Calculations on orthorhombic Y3AlGe3 in Cmcm, orthorhombic with r²SCAN yield a wavelength of the dip in R(λ) of 490 nm and a reflectivity at the dip wavelength of 45 %. Calculations on orthorhombic SrLaAgSi3 in Fmmm, orthorhombic with r²SCAN yield a wavelength of the dip in R(λ) of 660 nm and a reflectivity at the dip wavelength of 37 %. Calculations on tetragonal CsSn4O8 in I4/m, tetragonal with r²SCAN yield a wavelength of the dip in R(λ) of 660 nm and a reflectivity at the dip wavelength of 2 %. With r²SCAN, we obtain for orthorhombic Ca2Rh2In in Immm, orthorhombic a wavelength of the dip in R(λ) of 400 nm and a reflectivity at the dip wavelength of 48 %.